| Crystal | Symmetry | Case | Method | Vacuum work function [eV] | experiment |
|---|---|---|---|---|---|
| RbCu₄Se₃(101) slab | P4/mmm | - | DFT (r2SCAN) | 3.82 | - |
| Mn₄Fe₃Al₂(013̄) slab | P1̄ | - | DFT (r2SCAN) | 4.38 | - |
| V₆SiC₃(103̄) slab | P2₁/m | - | DFT (r2SCAN) | 3.87 | - |
| Ta₃Al₂N(520) slab | P4₁32 | - | r2SCAN+rVV10 | 4.04 | - |
| YZr3N | Pm-3m | (221) surface | DFT (r2SCAN) | 3.34 | - |
| rock-salt zirconium(III) nitride(100) slab | - | - | DFT (r2SCAN) | 2.10 | ZrN (Fm-3m): work function 3.9 eV |
| Hf₄AuC₂N(011̄8) slab | R3̄m | - | DFT (PBEsol) | 3.51 | - |
| Ir₂AsO₆(001) slab | C2/m | - | DFT (PBEsol) | 5.29 | - |
| Pd₃CuGa(010) slab | Cmmm | - | DFT (r2SCAN) | 4.73 | - |
| Sc₃As₂S(010) slab | Immm | - | DFT (PBEsol) | 3.52 | - |
| Sc5C | C2/m | (100) surface | DFT (r2SCAN) | 3.31 | - |
| MgPd₂Au(311) slab | Fm3̄m | - | DFT (r2SCAN) | 4.46 | - |
| Ru₂Be₂Ga(001) slab | I4/mmm | - | DFT (r2SCAN) | 4.28 | - |
| Hf2TcOs | Fm-3m | (311) surface | DFT (r2SCAN) | 3.64 | - |
| Zr₄PdSi(201) slab | P4/mcc | - | DFT (r2SCAN) | 3.60 | - |
| Ti₄MoC₅(101̄2) slab | P6₃/mmc | - | DFT (r2SCAN) | 4.02 | - |